Computed values

CaPd7 [Fm-3m] by r2SCAN => avg. Bader vol. (Ca) 10.7 Å^3, avg. Bader vol. (Pd) 16.5 Å^3
Ti3Ni2Zn3 [P-62m] by r2SCAN => R(450 nm) 52 %, R(550 nm) 58 %, R(633 nm) 58 %, R(650 nm) 59 %
Ca8RuAg2 [Cm] by r2SCAN => atomic volume 33 Å^3/atom
Pb2O3 [P21/c] by r2SCAN => me* at 30° from a 0.66 m₀, conduction-band effective mass along b 2.0 m₀, electron effective mass at 30° from the normal to the ab plane 6.1 m₀
CoSb2O6 [P-31m] by r²SCAN+U => band gap pressure coefficient 0.3 meV/GPa, computed hydrostatic deformation potential of the gap (dE_g/dlnV) -0.05 eV, computed aV (lowest direct gap) 0.52 eV, fractional change in magnetic moment per fractional change in volume 0.01, hydrostatic bulk modulus 132 GPa
LaRhAl [P-62m] by r2SCAN => lanthanum 5d occupation number per atom 2.2, EF-referenced center of mass of the occupied La 5d partial DOS -2.38 eV, lanthanum 4f occupation number per atom 0.2, EF-referenced center of mass of the occupied La 4f partial DOS -1.74 eV, rhodium 4d occupation number per atom 8.4, EF-referenced center of mass of the occupied Rh 4d partial DOS -2.40 eV
Ca6Sn2O [P-3m1] by r2SCAN => electron population outside the atomic regions per formula unit 0.84
FeOTe [Pmma] by r²SCAN+rVV10 => size of the spin moment per iron atom with spin-orbit interaction included 3.39 Bohr magnetons
ScZr2Te4 [C2/m] by r²SCAN+rVV10 => optical dielectric constant (real part, 633 nm) 7.8, imaginary part of the relative permittivity at 633 nm 7.2
Rh3Si [I4/mcm] by r2SCAN => bulk modulus K 252 GPa
PbTcO4Cl [Pmn21] by r2SCAN => energy separation ΔE to the next valence band 0.11 eV
FeCo3Al2 [P4/mmm] by r2SCAN => magnetization M 0.9 Bohr magnetons per atom
CsH2BrF8 [C2/m] by HSE06 => computed energy band gap 5.0 eV
Ho(SeO3)F [P21/c] by r2SCAN => bulk modulus K 74 GPa
Sr5GaGe2 [I4/mcm] by r2SCAN => germanium 4p occupation number per atom 4.0, EF-referenced center of mass of the occupied Ge 4p partial DOS -1.39 eV
Sr3P2 [I-42d] by r²SCAN+rVV10 => electron effective mass 0.34 m₀
NaCl-type BaO by r2SCAN => elastic stiffness C11 132 GPa, elastic stiffness C12 48.0 GPa, elastic stiffness C44 34.5 GPa [measured: C11 125.7 GPa (single crystal, 293 K, ultrasonic), C12 48.1 GPa (single crystal, 293 K, ultrasonic), C44 35.5 GPa (single crystal, 293 K, ultrasonic)]
Ca2Au2Hg3 [Cmmm] by r2SCAN => heat of formation -0.6 eV/atom
Y8Pd2Ag [C2/m] by r2SCAN => ρλ figure of merit along the worst transport axis 33.0 ×10⁻¹⁶ Ω m², current spin polarisation P 5 %
Li3PuO4 [I4/mmm] by r2SCAN => atomic volume 10 Å^3/atom
K4Y3NpSe8 [R-3m] by r²SCAN+rVV10 => energy separation to the next valence band of the same spin 0.00 eV
Cs5AgO2Te [P4/mmm] by r²SCAN+rVV10 => in-plane electron effective mass m*ab 1.3 m₀, effective mass of electrons along the crystallographic c axis 0.81 m₀
AgCuMgF6 [P-31c] by r2SCAN => DOS effective mass md* of the conduction band 12 m₀, conduction band effective density of states Nc at 300 K 1e+21 cm⁻³, spacing of the two lowest conduction bands in the spin channel of the CBM 0.09 eV, hole effective mass 3.4 m₀, m*_DOS,h 4.6 m₀, valence-band effective DOS at 300 K 2.5e+20 cm⁻³
CsLiPbS2 [C2/m] by r²SCAN+rVV10 => energy separation ΔE to the next valence band 0.17 eV